DFT results

HfWNb2C4 (space group No. 47) | r²SCAN | mean atomic volume 11 Å^3/atom
Hg3ZnS4 (space group R3m) | SevenNet-0 (machine-learned potential) | mean atomic volume 25 Å^3/atom
Hf2TiS2Se4 (space group No. 156), biaxially strained by -4.5% in the (0001) plane | rVV10 | mean atomic volume 22 Å^3/atom
ScAgAu (space group No. 107) | r²SCAN | mean atomic volume 18 Å^3/atom